Calculated properties

LiBiF₆ (lithium hexafluorobismuthate) (P312, #149)
functional: DFT (PBEsol)
remark: doubtful
mean distance from the Li site to its 6 nearest neighbours: 2.062 Å

Li₆Au₂IBr₃ (C2, #5)
functional: DFT (r2SCAN)
mean distance from the Li site to its 6 nearest neighbours: 2.776 Å